Computed values

Formula, Space group, Case, Functional, Remark, Result
TiMo3Se2Te6, P3m1, "Cl atom occupying a Te lattice site (site 1 of 6), on 1 of 18 sublattice sites", HISS, "doubtful: a missing or small moment may come from starting with too little spin, or none", mean density of states in a window of roughly ±0.4 eV centred on EF 0.262 states/eV per atom
HfCoSi (100), P4/nmm, 9.2 Å thick, DFT-r2SCAN, -, vacuum work function 4.04 eV
CsMg2Cd2As3, P4mm, "neutral Cs vacancy defect, 32-atom simulation cell, with respect to the elemental phases", AM05, doubtful: it includes the strain energy of another functional's geometry, defect formation enthalpy ΔHf 3.03 eV
ordered In0.5Al0.5S (010), Ima2, 9.0 Å thick, DFT-HSE06, -, ionization potential 5.94 eV
iron disilicide, P4/mmm, "Ni atom occupying a Si lattice site, on 1 of 16 sublattice sites", DFT-r2SCAN, -, unit-cell edge length a 2.669 Å; cell length c 5.146 Å; ΔV_atom/V_atom -0.112 %
TiTaW4, Cmmm, "Sc atom occupying a Ti lattice site, on 1 of 6 sublattice sites", DFT-PBEsol, -, mean density of states in a window of roughly ±0.4 eV centred on EF 0.717 states/eV per atom
TiVO3, P21/m, "(010) surface, 10.1 Å film", DFT-PBEsol, doubtful: the cell isn't fully relaxed, magnetic moment per atom 0.02 μB/atom
TiCu2Al, Fm-3m, "W substituting for Cu, 1 in 16", AM05, doubtful: it includes the strain energy of another functional's geometry, ΔE_sub 1.19 eV
Hf2RuSi2 (100), P4/mbm, 9.4 Å thick, DFT-r2SCAN, -, calculated band gap 0.00 eV
SrMgIn3, I-4m2, -, DFT-PBEsol, -, mean density of states in a window of roughly ±0.4 eV centred on EF 0.284 states/eV per atom
ordered AlP0.5As0.5 (100), Pmn2_1, 7.9 Å thick, DFT-HSE06, -, calculated minimum direct energy gap 2.535 eV
HfMoFe4, F-43m, "Sc atom occupying a Hf lattice site, on 1 of 4 sublattice sites", MACE-MPA-0 (machine-learned potential), -, ΔE_sub 0.30 eV
PdGaAl, I4mm, "(100) surface, 6.7 Å film", DFT-PBEsol, -, specific surface energy 1.28 J/m2
ordered Ba0.5Ca0.5O (010), Pnma, 3.7 Å thick, DFT-PBEsol, -, ionization potential 2.42 eV
LiLa2SbO6 (010), P2_1/c, 11.5 Å thick, optPBE-vdW, doubtful: it includes the strain energy of another functional's geometry, specific surface energy 1.28 J/m2
Ir4Rh5Ni, P4/mmm, "(110) surface, 7.6 Å film", DFT-r2SCAN, -, vacuum work function 5.29 eV
AgSn4Sb5, I4/mmm, -, PET-OMat-S (machine-learned potential), -, Hill shear modulus 22.01 GPa; Hill-averaged Young's modulus 58.05 GPa; C11 83.82 GPa; C12 61.73 GPa; C13 12.56 GPa; C33 139.1 GPa
Ba2AgIn7, P-4m2, "neutral In vacancy defect (site 4 of 5), 30-atom simulation cell, with respect to the elemental phases", DFT-r2SCAN, doubtful: a label or description may not fit the structure that was computed, defect formation enthalpy ΔHf 1.00 eV
TaNbCAs, P-6m2, "Bi substituting for As (next to 6 Nb), 1 in 8", DFT-r2SCAN, -, unit-cell edge length a 3.348 Å; cell length c 12.02 Å; average nearest-neighbor distance at the 6-coordinate dopant site 2.812 Å; ΔV_atom/V_atom 1.974 %
Mg6Ag2Ga, P-3m1, "neutral Ag-on-Mg antisite (next to 4 Ag, 3 Ga and 7 Mg), 36-atom cell", DFT-r2SCAN, -, mean density of states in a window of roughly ±0.4 eV centred on EF 0.274 states/eV per atom
MoCr3Rh4 (100), I4/mmm, 9.3 Å thick, DFT-r2SCAN, not the ground state; doubtful, mean density of states in a window of roughly ±0.2 eV centred on EF 1.021 states/eV per atom; spin polarization ratio near the Fermi energy 26.55 %; maximum local spin moment 3.586 Bohr magnetons
ordered NaSbSe0.5S1.5, Pm, -, DFT-PBEsol, -, mean atomic volume 23.1 A^3/atom
BaNi2Si, R-3m, -, MACE-MPA-0 (machine-learned potential), -, formation energy per atom -0.43 eV atom⁻¹
YOCl, R-3m, "Te substituting for Cl, 1 in 8", rVV10, -, ΔE_sub 3.87 eV